r2SCAN+rVV10 gives Ba2La2Bi2P (I4/mmm, no. 139) a N(EF) of 0.64 per eV per atom.
r²SCAN predicts that Ti4C2P (Cmcm, no. 63) has a N(EF) of 0.36 per eV per atom.
r²SCAN gives YFeBC (P4/nmm, no. 129) a N(EF) of 0.43 per eV per atom.
r²SCAN predicts that Sc2RuPdC (P4/mmm, no. 123) has a N(EF) of 0.48 per eV per atom.